Computed values

Crystal; Case; Method; Remark; W-W bond length (min) [Å]; max. W-W bond distance [Å]; Surface–adsorbate W–S bond length [Å]
bare W(110); "surface W atom (bonded to 10 W, and to S of the adsorbate; level with the adsorbate-free surface's top heavy atom) beside intact adsorbed thiophene, coverage 0.88 per nm²"; r2SCAN+rVV10; at best metastable, as a reacted form is lower; 2.69; 3.19; 2.47